Computed values

| Compound | System | Functional | Remark | Hf 4f7/2 core-electron binding energy (CEBE) from the adsorbate-free substrate's vacuum level on a scale anchored to one measured line [eV] |
|---|---|---|---|---|
| bare m-HfO$_2$($\bar{1}$11) surface | surface Hf atom (bonded to 6 O, and to Xe of the adsorbate; 1.2 Å below the adsorbate-free surface's top heavy atom) beside reacted XeF2 (split into Xe (on Hf) and 2 × F (on Hf)), surface coverage 0.76 nm⁻² | HSE06 ΔSCF on r2SCAN+rVV10 geometries | its lab check passed, but had no case like this; its calibration, in a metal, may not carry over; other products may be lower; less sure for a transition metal in a compound | 21.76 |
| α-cristobalite SiO2(101) with 4.9 single silanols per nm² | Hf atom (in C6H15HfN2; bonded to 2 N and C, and to 2 O of the surface) of the adsorbed product of the step O-Hf(NEtMe)3* → O-Hf(NEtMe)(NMeCHMe)* + HNEtMe (earlier: Hf(NEtMe)4 binds at O-H and loses NEtMe as HNEtMe), coverage 0.61 per nm² | r2SCAN ΔSCF on r2SCAN+rVV10 geometries | its lab check passed, but had no case like this; its calibration, in a metal, may not carry over; the product may have lower forms; less sure for a transition metal in a compound | 20.86 |